DFT results

In the lab, PbSe (Fm-3m) shows a formation enthalpy of -23.9 kcal/mol (298 K). We ran rev-vdW-DF2 on PbSe [Cmcm] and found that its formation energy is -0.53 eV/atom.
We ran PET-OMat-S (machine-learned potential) on AlTa₂V₃ [P4/mmm] and found that its formation energy is -0.06 eV/atom.